| compound | symmetry | case | theory | lattice thermal conductivity along the c axis at 300 K (BTE, r2SCAN+U) [W m⁻¹ K⁻¹] | experiment |
|---|---|---|---|---|---|
| orthorhombic AlWO4 | Cmmm, No. 65 | temperature: 300 | r²SCAN+U | 31.90 | - |
| monoclinic Na2AgCu3O6 | C2/m, No. 12 | temperature: 300 | r²SCAN+U | 2.58 | - |
| 2H-CuAlO2 | P6_3/mmc, No. 194 | temperature: 300, grain: 20 | r²SCAN+U | 76.71 | CuAlO2 (delafossite, R-3m): thermal conductivity = 3.5 W/(m K) (298 K) |
| rhombohedral TmCuO2 | R-3m, No. 166 | temperature: 300 | r²SCAN+U | 26.42 | - |